Simulation summary

compound & space group & theory & Raman shift of the strongest line [cm-1] & Raman peak area percent (strongest line) & scattering efficiency of the strongest Raman line [×10⁻⁹ per cm per sr] & Raman scattering efficiency dS/dΩ summed over all modes [×10⁻⁹ per cm per sr] & directionally averaged high-frequency permittivity \\
\hline
monoclinic Ge2STe & No. 11 & r2SCAN & 70 & 55 & 930000 & 1.7e+06 & 23.54 \\
monoclinic AsAuSi & No. 5 & r2SCAN & 193 & 18 & 8700 & 47000 & 19.13 \\
tetragonal Ga2MgTe4 & No. 82 & r2SCAN+rVV10 and r2SCAN & 99 & 51 & 7300 & 14000 & 7.73 \\
SrWO4 & P4/nbm & r2SCAN & 908 & 48 & 310 & 640 & 3.42 \\
monoclinic P2PdS6 & No. 5 & r2SCAN+rVV10 and r2SCAN & 285 & 27 & 40000 & 150000 & 10.94 \\
α-zinc metaphosphate & No. 15 & r2SCAN & 721 & 23 & 46 & 200 & 2.77 \\
hexagonal Cl2H12Sr7 & No. 174 & r2SCAN & 668 & 17 & 35 & 210 & 3.62 \\
rhombohedral BiIn2O6Sc & No. 146 & r2SCAN & 374 & 21 & 100 & 490 & 5.07 \\
orthorhombic lithium zinc germanate (Li2ZnGeO4) & No. 31 & r2SCAN & 739 & 39 & 83 & 210 & 3.10 \\
monoclinic CaO8P2Si & No. 12 & r2SCAN & 1083 & 23 & 28 & 120 & 2.75 \\
rhombohedral calcium cyanate (CaC2O2N2) & No. 161 & r2SCAN & 726 & 13 & 34 & 260 & 3.14 \\
triclinic Ga4O9Sr3 & No. 2 & r2SCAN & 649 & 7 & 15 & 220 & 3.12 \\